DFT results

At the r²SCAN level, LiAg2In2 [R-3m] (remark: doubtful: the cell and its end members may not have kept one structure) shows a ΔH_mix relative to Li3In2 (R-3m) and Ag3In2 (R-3m) of -38.26 meV per atom.